Crystal; Space group; System; Method; Remark; Result
β-Ga2O3; C2/m, monoclinic; pair made of substitutional Cl on the O site and substitutional Ti on the Ga site (Cl_O–Ti_Ga); HSE06; -; "binding energy (positive if they attract) (Cl_O(+1) + Ti_Ga(+1) → Cl_O–Ti_Ga(+2)) -0.67 eV; binding energy (positive if they attract) (Cl_O(+1) + Ti_Ga(0) → Cl_O–Ti_Ga(+1)) -0.04 eV"
monoclinic O2Zr; P21/c, monoclinic; pair made of substitutional Ge on the Zr site and a Zr vacancy (Ge_Zr–V_Zr); r2SCAN; "Ge_Zr–v_Zr(-4) may not be converged; v_Zr can rearrange into a lower defect"; binding energy (positive if they attract) (Ge_Zr(0) + v_Zr(-4) → Ge_Zr–v_Zr(-4)) 0.53 eV
rhombohedral perovskite AlLaO3; -; pair made of substitutional Hf on the Al site and substitutional Si on the Al site (Hf_Al–Si_Al); PBE0; -; binding energy (positive if they attract) (Hf_Al(+1) + Si_Al(+1) → Hf_Al–Si_Al(+2)) -0.03 eV
wurtzite AlN; P63mc; Ge on Al's site next to a vacancy of Al; r2SCAN; v_Al can rearrange into a lower defect; "binding energy (positive if they attract) (Ge_Al(+1) + v_Al(+1) → Ge_Al–v_Al(+2)) -0.48 eV; binding energy (positive if they attract) (Ge_Al(+1) + v_Al(0) → Ge_Al–v_Al(+1)) 0.19 eV; binding energy (positive if they attract) (Ge_Al(+1) + v_Al(-1) → Ge_Al–v_Al(0)) 0.87 eV; binding energy (positive if they attract) (Ge_Al(+1) + v_Al(-2) → Ge_Al–v_Al(-1)) 1.30 eV; binding energy (positive if they attract) (Ge_Al(+1) + v_Al(-3) → Ge_Al–v_Al(-2)) 1.73 eV"